According to SCAN, RuPt2Ni [P4/mmm] (under uniaxial strain of -3.6% in the [110] direction, other dimensions fixed) has a density of electronic states g(E) within roughly 0.2 eV on either side of the Fermi level of 1.270 states/eV per atom, an E_strain of 33.49 meV/atom and an axial stress under uniaxial loading (tensile positive) of -23.66 GPa.